The band of the antisymmetric Ge-H stretch of GeH2 bonded to two Ge (one mode per cell) at the reacting site after the step Ge2H6(g) → Ge2H5* + H* (at the two atoms of one dimer (bare Si and bare Ge)) on otherwise H-passivated Si(001)-(2×1) surface (2.4 nm² cell) was studied in PBEsol (remark: the product may have lower forms), where its mean length of the stretching bonds equals 1.540 Å.
Within r²SCAN on HSE06 geometries, Cr on La's site in hexagonal La2O3 (P-3m1) (charge +1, spin 1, about C3v symmetry, nucleus: O with 1 Cr at 1.82 Å and 3 La at 2.40 to 2.41 Å, 1.82 Å from the atom with the most spin) is found to have a quadrupole coupling eQVzz/h of ¹⁷O of -3.95 MHz and a net spin on the atom (in its Voronoi cell) of 0.066 electrons.